crystal & case & method & d_Cl-Cd (new bond, product) [Å] \\
\hline
CdF2(111) slab & ligand transfer F* + TiCl4 → Cl* + TiFCl3, which hands Cl to a top Cd atom (originally bonded to 7 F), 1.50 nm² cell & r2SCAN+rVV10 & 2.67 \\